First-principles data

SrCuFeO3 in Amm2, (010) surface, 7.9 Å film
functional: PBEsol+U
calculated band gap: 0.6 eV

MoP2 (010) surface in Cmc21, film 16.7 angstroms in thickness
functional: GGA-PBEsol
density of states within about 0.2 eV of the Fermi level: 0.244 states/eV per atom

SnSSe in I41md
functional: r²SCAN
calculated smallest direct gap: 0.955 eV

Fe7Co in Im-3m, Fe_Co[0], 32-atom supercell
functional: GGA-PBE
density of states within about 0.4 eV of the Fermi level: 0.793 states/eV per atom
spin polarisation near the Fermi level: 11.61 %
largest spin moment on one atom: 2.508 μB

PdNiGe2 in P21/m, (010) surface, 7.0 Å film
functional: BLYP
remark: doubtful
density of states within about 0.2 eV of the Fermi level: 0.425 states/eV per atom

TiTaW2 in P-3m1
functional: r²SCAN
lattice constant a: 4.537 Å
lattice constant c: 11.11 Å

GeSi5 in P-3m1, C_Ge, 1 in every 6 substituted
functional: TPSS
remark: doubtful: it includes the strain energy of another functional's geometry
substitution energy: 0.9 eV

ZnTe (110) surface, film 6.6 angstroms in thickness
functional: GGA-PBE
mean distance to the nearest neighbour: 2.622 Å
distance between the film's outermost nuclei: 4.697 Å
shortest distance between two atoms: 2.607 Å

VMnP in P4/nmm, (100) surface, 3.5 Å film
functional: GGA-PBE
surface energy: 2.2 J/m²

Al2PAs in R3m, (11-20) surface, 5.9 Å film
functional: GGA-PBE
ionization potential: 5.4 eV

BiSbSe2I2 in Pmc21, atomically thin sheet, number of layers: 2
functional: DFT-LDA
electron affinity: 4.7 eV

InY2AlN4 (11-20) surface in P3m1, film 5.4 angstroms in thickness
functional: RPBE
ionization potential: 3.4 eV

Ti2W3 in C2/m, (100) surface, 6.4 Å film
functional: GGA-PBE
work function: 4.0 eV

Re7B3 in P63mc, Re_i[0], 40-atom supercell
functional: r²SCAN
density of states within about 0.4 eV of the Fermi level: 0.478 states/eV per atom

epsilon-Au3In (100) surface, film 9.4 angstroms in thickness
functional: GGA-PBE
density of states within about 0.2 eV of the Fermi level: 0.369 states/eV per atom

CoP in Pnma, (001) surface, 5.5 Å film
functional: revPBE
remark: doubtful: it includes the strain energy of another functional's geometry
surface energy: 1.4 J/m²